DFT results

r2SCAN+rVV10 gives Ba₂TiNbS₆ (No. 164) a η_Q(Ti) of 0.00 and a C_Q(⁴⁹Ti) of 27.45 MHz.